Within HSE06 hybrid DFT, antimony at the bismuth position in Pt2BiTe3 (P-3m1, No. 164) (1 out of 6) is found to have a mean density of states in a window of roughly ±0.4 eV centred on EF of 0.307 states/eV per atom.
Neutral interstitial helium in Sr4Au5Ge3 (Cm, No. 8) (supercell of 36 atoms) was studied in GGA-PBEsol (remark: doubtful: the average over energy may be far from the value at the Fermi level itself, and can even change the other way), where its mean density of states in a window of roughly ±0.4 eV centred on EF equals 0.346 states/eV per atom.
In7As3Sb4 (C2/m) was studied in GGA-PBEsol, where its mean density of states in a window of roughly ±0.4 eV centred on EF equals 0.491 states/eV per atom.
Within r2SCAN meta-GGA, the neutral niobium vacancy in TaNbMo2C3 (R3m, No. 160) (supercell of 28 atoms) is found to have a mean density of states in a window of roughly ±0.4 eV centred on EF of 0.386 states/eV per atom.
Pt substituting for Fe (site 2 of 4) in MnFe4PdNi4 (P4mm) (25% Pt) was studied in OFR2, where its mean density of states in a window of roughly ±0.4 eV centred on EF equals 0.914 states/eV per atom, its spin polarisation of the electronic states near the Fermi level equals -40.47 % and its largest local spin magnetic moment μ_spin equals 3.597 μ_B.
La2Pd3ZnGe4 (P-4m2, No. 115) was studied in GGA-PBEsol, where its mean density of states in a window of roughly ±0.4 eV centred on EF equals 0.418 states/eV per atom.
Within r²SCAN+rVV10+SOC, the neutral carbon vacancy (next to 3 Ti and 3 W) in Ti2WTa2C5 (R3m, No. 160) (supercell of 40 atoms) is found to have a mean density of states in a window of roughly ±0.4 eV centred on EF of 0.319 states/eV per atom.
The neutral hafnium vacancy in HfPtPd2 (P4/mmm, No. 123) (supercell of 32 atoms) was studied in optPBE-vdW, where its mean density of states in a window of roughly ±0.4 eV centred on EF equals 0.495 states/eV per atom.
Lutetium at the gold position (next to 10 Au and 2 Sn) in ζ′-Au5Sn (1 out of 20) was studied in r2SCAN meta-GGA, where its mean density of states in a window of roughly ±0.4 eV centred on EF equals 0.305 states/eV per atom.
The neutral silicon vacancy (site 2 of 3) in Ti2VSi3 (Amm2, No. 38) (supercell of 36 atoms) was studied in GGA-PBEsol, where its mean density of states in a window of roughly ±0.4 eV centred on EF equals 0.743 states/eV per atom.
Within GGA-PBEsol, Fe substituting for Ni (next to 6 Al, 2 Cu and 6 Ni) in Ni6CuAl5 (Immm) (8.33% Fe) is found to have a mean density of states in a window of roughly ±0.4 eV centred on EF of 0.552 states/eV per atom, a spin polarisation of the electronic states near the Fermi level of -2.67 %, a total spin magnetic moment of the cell of 1.047 μ_B and a largest local spin magnetic moment μ_spin of 0.824 μ_B.
Within r²SCAN-L, the neutral platinum vacancy (5-fold site) in Ca2TaPt3Ge4 (P-4m2, No. 115) (supercell of 30 atoms) is found to have a mean density of states in a window of roughly ±0.4 eV centred on EF of 0.417 states/eV per atom.
Ge substituting for Al in Fe6GaAl (P4/mmm) (1 in 4) was studied in GGA-PBEsol, where its mean density of states in a window of roughly ±0.4 eV centred on EF equals 0.679 states/eV per atom, its spin polarisation of the electronic states near the Fermi level equals -19.84 %, its total spin magnetic moment of the cell equals 54.3 μ_B and its largest local spin magnetic moment μ_spin equals 2.340 μ_B.
Neutral titanium on the manganese site in TiMnRuSi (F-43m, No. 216) (supercell of 32 atoms) was studied in r²SCAN+rVV10, where its mean density of states in a window of roughly ±0.4 eV centred on EF equals 0.591 states/eV per atom, its spin polarisation of the electronic states near the Fermi level equals -75.55 %, its total spin magnetic moment of the cell equals 4.874 μ_B and its largest local spin magnetic moment μ_spin equals 1.075 μ_B.
A15 V3Sn (Pm-3n, No. 223) was studied in vdW-DF2, where its mean density of states in a window of roughly ±0.4 eV centred on EF equals 1.408 states/eV per atom.
Ge substituting for In in antiperovskite Sc3InN (Pm-3m) (1 in 7) was studied in GGA-PBEsol, where its mean density of states in a window of roughly ±0.4 eV centred on EF equals 0.469 states/eV per atom.
A neutral Co vacancy in ScCo4Al8 (I4/mmm) (26-atom cell) was studied in GGA-PBEsol (remark: doubtful: it relaxed to a cell whose proportions differ from the given one's by over 8%), where its mean density of states in a window of roughly ±0.4 eV centred on EF equals 0.613 states/eV per atom.
Within HSE06 hybrid DFT, gallium at the silicon position in CaRh2Si2 (I4/mmm, No. 139) (1 out of 10) is found to have a mean density of states in a window of roughly ±0.4 eV centred on EF of 0.251 states/eV per atom.
Within r2SCAN meta-GGA, tin at the iron position in L21 Co2FeAl (1 out of 8) is found to have a mean density of states in a window of roughly ±0.4 eV centred on EF of 0.381 states/eV per atom, a spin polarisation of the electronic states near the Fermi level of 4.57 %, a total spin magnetic moment of the cell of 36.12 μ_B and a largest local spin magnetic moment μ_spin of 2.976 μ_B.
Neutral titanium on the molybdenum site in ZrTiMoCu (F-43m, No. 216) (supercell of 32 atoms) was studied in HSE06 hybrid DFT, where its mean density of states in a window of roughly ±0.4 eV centred on EF equals 0.602 states/eV per atom.
Neutral interstitial oxygen in ordered TaSe1.5Te0.5 (P-6m2, No. 187) (supercell of 36 atoms) was studied in r²SCAN+D3(BJ) (remark: doubtful: the cells may differ in a second way, such as a distortion that only some of them made, so their differences needn't come from the stated change), where its mean density of states in a window of roughly ±0.4 eV centred on EF equals 0.623 states/eV per atom.
Ti2Mo5CrN8 (P3m1, No. 156) was studied in optPBE-vdW, where its mean density of states in a window of roughly ±0.4 eV centred on EF equals 0.536 states/eV per atom, its spin polarisation of the electronic states near the Fermi level equals 3.92 % and its largest local spin magnetic moment μ_spin equals 0.385 μ_B.
Within AM05, the neutral zinc vacancy in ordered Zr0.5Ti0.5Zn2 (F-43m, No. 216) (supercell of 24 atoms) is found to have a mean density of states in a window of roughly ±0.4 eV centred on EF of 0.846 states/eV per atom, a spin polarisation of the electronic states near the Fermi level of -4.79 % and a largest local spin magnetic moment μ_spin of 1.139 μ_B.
Within r2SCAN meta-GGA, the neutral zirconium vacancy (site 1 of 2) in ZrCuGa (P-6m2, No. 187) (supercell of 36 atoms) is found to have a mean density of states in a window of roughly ±0.4 eV centred on EF of 0.525 states/eV per atom.
BaPdN (P42/mmc, No. 131) was studied in GGA-PBEsol, where its mean density of states in a window of roughly ±0.4 eV centred on EF equals 0.408 states/eV per atom.
Within r2SCAN meta-GGA, neutral zinc on the copper site (6-fold site) in Cu5ZnO8 (F-43m, No. 216) (supercell of 28 atoms) is found to have a mean density of states in a window of roughly ±0.4 eV centred on EF of 0.353 states/eV per atom, a spin polarisation of the electronic states near the Fermi level of 59.65 %, a total spin magnetic moment of the cell of 11.01 μ_B and a largest local spin magnetic moment μ_spin of 0.970 μ_B.
Within HSE06 hybrid DFT, a neutral aluminum interstitial in LaAg2Al3 (P6/mmm, No. 191) (supercell of 36 atoms) is found to have a mean density of states in a window of roughly ±0.4 eV centred on EF of 0.290 states/eV per atom.
Within SG4, arsenic at the antimony position (site 2 of 3) in La2Pd3AuSb4 (C222, No. 21) (1 out of 12) is found to have a mean density of states in a window of roughly ±0.4 eV centred on EF of 0.367 states/eV per atom.
Within vdW-DF3-opt1, the neutral ruthenium vacancy (site 1 of 3) in Ta5NbW3Ru3 (Pm, No. 6) (supercell of 24 atoms) (remark: doubtful: the average over energy may be far from the value at the Fermi level itself, and can even change the other way) is found to have a mean density of states in a window of roughly ±0.4 eV centred on EF of 0.519 states/eV per atom.
Within r2SCAN meta-GGA, a neutral N interstitial in Ti2NbAl9 (Immm) (36-atom cell) is found to have a mean density of states in a window of roughly ±0.4 eV centred on EF of 0.293 states/eV per atom.
Within TM, hafnium at the calcium position in BaCaZnIn (F-43m, No. 216) (1 out of 8) (remark: doubtful) is found to have a mean density of states in a window of roughly ±0.4 eV centred on EF of 0.707 states/eV per atom.
Within r2SCAN meta-GGA, aluminum at the zinc position (next to 12 Ni, 1 Zn and 3 Zr) in ZrNi8Zn3 (P3m1, No. 156) (1 out of 9) is found to have a mean density of states in a window of roughly ±0.4 eV centred on EF of 0.946 states/eV per atom.